Compound & Space group & System & Method & Remark & Result \\
\hline
aniline adsorbed on α-cristobalite SiO2(101) with 4.9 single silanols per nm² & - & coverage 0.61 per nm², intact & CCSD(T)-corrected RPA+rSE//r²SCAN+rVV10 & this method missed its lab check & adsorbate binding energy Eb (more negative = stronger binding) -0.79 eV \\
tungsten mononitride & #221 & interstitial hydrogen (Hᵢ) diffusion & PBEsol on rescaled r²SCAN geometries & not checked against measurements & 3D migration energy barrier Em without zero-point correction 1.69 eV; activation energy for three-dimensional migration including r2SCAN zero-point energy 1.65 eV \\
elemental silicon & - & V_Si-Te_Si complex, total magnetic moment 1 μB for q = -1 and 0 μB for q = -2 & HSE & it has rearranged away from the named sites; such energies were too low in their lab check & vertical excitation energy from the defect level to the CBM, initial charge state -2 0.38 eV; vertical emission energy for radiative capture of a hole by the defect in charge state -2 0.76 eV \\
amorphous phase of In-Ga-Zn-O with 3:1:1 cation stoichiometry & - & Zn atom (bonded to 4 O at 1.92 to 2.00 Å), no defects, quench #2 & r²SCAN with semicore states & such values missed their lab check; a learned potential made the glass & ⁶⁷Zn C_Q -16.8 MHz \\
a-InGaZnO₄ at a low density of 5.24 g/cm³ & - & Ga atom (bonded to 4 O; 3.15 Å from the defect) at an O vacancy holding one H (charge -1; as H on metal; the missing O was bonded to 1 In and 2 Zn; nearest metals Zn at 1.9 Å, In at 2.4 Å, Zn at 2.8 Å, Ga at 3.2 Å and Ga at 3.4 Å) & LAK on r²SCAN geometries & such values missed their lab check; a learned potential made the glass; metals trap two of the electrons, and in HSE06 such forms are almost never as stable as charge +1; the sign means little, as η is near 1 & NQCC C_Q for Ga-71 -12.7 MHz \\
SiCl2F adsorbed on Ru/Si-terminated CsCl-type RuSi(110) & - & - & optB88-vdW//rev-vdW-DF2 & the same calculation in rev-vdW-DF2 missed its lab check & energy of formation from HF(g), SiH₄(g), HCl(g) and H₂(g) -4.35 eV \\
Ruddlesden-Popper-type Sr₂TiO₄ & - & (001) film at +3% biaxial strain, space group Aea2, the ideal Ruddlesden-Popper cell's axes a ≤ b & GGA-PBEsol & not checked against measurements; functionals give different space groups; the cell is polar, so this may be a frozen ferroelectric's response & ionic polarisation using formal charges 16.8 μC/cm2 \\
Mo₃Al & #223 & freestanding 0.43-nm-thick (100)-oriented thin film, 3-atomic-layer film, mixed Al–Mo termination at each surface & PBEsol on rescaled r²SCAN geometries & functionals differ widely on its moments & N(EF) 1.33 states/(eV atom) \\